Computed values

amorphous phase of La₂Hf₂O₇, reaction La-O + HF → La-F + H-O of one molecule with one La-O bond, at one 2.28 Å bond picked for a low product, with the attacked La bonded to 7 O, and the leaving O to 3 La at angles of 91° and 147° to the bond, before the molecule comes; r2SCAN+rVV10 (remark: a learned potential made the glass); Bader effective charge of the La being attacked: 2.12 e; atoms-in-molecules (AIM) net charge of the leaving oxygen: -1.35 e